First-principles data

LAK on r2SCAN geometries gives an O atom (bonded to 3 Ga at 1.86 to 1.92 Å) in Ga2O3 (amorphous) (quenched structure 1, no defects) (remark: such values missed their lab check; a learned potential made the glass) a C_Q(¹⁷O) of 4.55 MHz. r2SCAN predicts that an O atom (bonded to 1 Ga and 2 Zn; 3.30 Å from the defect) at an O vacancy (charge 0; the missing O was bonded to 1 In and 3 Zn; nearest metals In at 1.4 Å, Zn at 1.7 Å, Zn at 2.1 Å, Zn at 2.4 Å and Ga at 3.7 Å) in a-InGaZnO4 obtained at a quenching rate of 270 K ps⁻¹ (remark: such values missed their lab check; a learned potential made the glass) has a C_Q(¹⁷O) of 3.31 MHz and an EFG asymmetry parameter η of 0.34. HSE06 on r2SCAN geometries gives an O atom (bonded to 3 In and 1 Zn; to 3 In and 1 Ga without the defect; 2.70 Å from the defect) at interstitial H (charge -1; as a hydroxyl; nearest metals Ga at 2.5 Å, Ga at 2.6 Å, In at 2.7 Å, In at 2.7 Å and In at 2.8 Å) in non-crystalline In–Ga–Zn oxide with [In]:[Ga]:[Zn] = 2:1:1 (remark: such values missed their lab check; a learned potential made the glass; metals trap two of the electrons, and in HSE06 such forms are almost never as stable as charge +1; includes a lasting rearrangement of the glass) a C_Q(¹⁷O) of -1.46 MHz. r2SCAN gives an O atom (bonded to 3 In and 1 Ga at 1.97 to 2.30 Å) in amorphous In-Ga oxide (In:Ga = 3:1) (defect-free, quenched sample 2) (remark: such values missed their lab check; a learned potential made the glass) a C_Q(¹⁷O) of 2.34 MHz and an EFG asymmetry parameter η of 0.75. HSE06 on r2SCAN geometries predicts that an O atom (bonded to 1 In, 1 Ga and 2 Zn; 2.73 Å from the defect) at an O vacancy holding one H (charge -1; as H on metal; the missing O was bonded to 2 In, 1 Ga and 1 Zn; nearest metals Zn at 1.9 Å, In at 2.0 Å, In at 2.5 Å, Ga at 2.6 Å and Zn at 3.2 Å) in non-crystalline In–Ga–Zn oxide with [In]:[Ga]:[Zn] = 2:1:2 (remark: such values missed their lab check; a learned potential made the glass; metals trap two of the electrons, and in HSE06 such forms are almost never as stable as charge +1) has a C_Q(¹⁷O) of -1.69 MHz. LAK on r2SCAN geometries predicts that an O atom (bonded to 2 In and 2 Zn; 3.22 Å from the defect) at an O vacancy holding one H (charge -1; as H on metal; the missing O was bonded to 1 Ga and 2 Zn; nearest metals Zn at 1.6 Å, Zn at 1.7 Å, Zn at 2.1 Å, Zn at 2.2 Å and Zn at 3.3 Å) in non-crystalline In–Ga–Zn oxide with [In]:[Ga]:[Zn] = 1:1:4 (remark: such values missed their lab check; a learned potential made the glass; it may ionize in a larger cell; metals trap two of the electrons, and in HSE06 such forms are almost never as stable as charge +1; includes a lasting rearrangement of the glass) has a C_Q(¹⁷O) of -3.05 MHz. HSE06 on r2SCAN geometries predicts that an O atom (bonded to 2 In, 1 Ga and 1 Zn; 3.94 Å from the defect) at an O vacancy holding one H (charge +1; as H on metal; the missing O was bonded to 3 In; nearest metals In at 2.1 Å, In at 2.1 Å, In at 2.1 Å, Ga at 3.5 Å and In at 3.8 Å) in non-crystalline In–Ga–Zn oxide with [In]:[Ga]:[Zn] = 3:1:1 (remark: such values missed their lab check; a learned potential made the glass) has a C_Q(¹⁷O) of -2.77 MHz.